Calculated properties

Calculations on Cs4AuHCl2 (P2/m) (+1% uniaxial strain along [010]) with r²SCAN yield a strain energy of 0.133 meV/atom and a stress along the uniaxial loading direction (positive for tension) of 0.100 GPa. Calculations on PMCA Cu2ZnSnS4 (-3.6% biaxial strain in (001), no Poisson relaxation) with r²SCAN yield a strain energy of 29.53 meV/atom and a mean in-plane normal stress in the tension-positive convention of -7.233 GPa. Calculations on Mg3ZnO4 (No. 47) (-2.4% isotropic strain within the (001) plane) with rigid-ion Morse (force field) yield a strain energy of 12.40 meV/atom and a mean in-plane normal stress in the tension-positive convention of -9.084 GPa. Calculations on SrCaGe2Se4 (P2/m) (-1.2% biaxial strain in the (001) plane) with r²SCAN yield a strain energy of 2.041 meV/atom and a mean in-plane normal stress in the tension-positive convention of -1.079 GPa. Calculations on quartz-type GeO2 (uniaxial [1-100] strain of -1.6%) with rigid-ion Morse (force field) yield a strain energy of 0.531 meV/atom and a stress along the uniaxial loading direction (positive for tension) of -0.649 GPa. With GGA-PBEsol, we obtain for In4Al2PSb5 (No. 156) (+1.5% isotropic strain within the (0001) plane) a strain energy of 4.258 meV/atom and a mean in-plane normal stress in the tension-positive convention of 1.430 GPa. With r²SCAN, we obtain for Mg2Cd3Te5 (No. 160) (-2% isotropic strain within the (10-10) plane) a strain energy of 5.161 meV/atom and a mean in-plane normal stress in the tension-positive convention of -1.197 GPa. Calculations on B1 KF (+1.6% isotropic strain within the (111) plane) with PET-OMAD-S (machine-learned potential) yield a strain energy of 1.515 meV/atom and a mean in-plane normal stress in the tension-positive convention of 0.792 GPa. Calculations on PtS (P42/mmc) (-4.5% biaxial strain in the (100) plane, other dimensions held) with PET-MAD-S 1.6 (machine-learned potential) yield a strain energy of 99.01 meV/atom and a mean in-plane normal stress in the tension-positive convention of -21.51 GPa. Calculations on In4Sb3Bi (No. 215) (+3% isotropic strain within the (001) plane) with BEEF-vdW yield a strain energy of 8.860 meV/atom and a mean in-plane normal stress in the tension-positive convention of 1.222 GPa. With PET-OMAD-S (machine-learned potential), we obtain for Al4P2AsSb (No. 38) (+0.75% isotropic strain within the (001) plane) a strain energy of 0.787 meV/atom and a mean in-plane normal stress in the tension-positive convention of 0.734 GPa. With PET-OMAD-S (machine-learned potential), we obtain for LiNbO3-type ZnGeO3 (No. 161) (+2% axial strain along [11-20] at fixed cross-section) a strain energy of 4.469 meV/atom and a stress along the uniaxial loading direction (positive for tension) of 7.294 GPa.